Computed values

crystal & symmetry & functional & remark & energy of formation [eV per atom] \\
\hline
intermetallic Ag$_{2}$Cu$_{7}$Sn$_{3}$ & P3m1 & MACE-MPA-0 (machine-learned potential) & - & 0.08 \\
Si$_{2}$CGe & P3m1 & PBE+D3 & doubtful: it includes the strain energy of another functional's geometry & 0.36 \\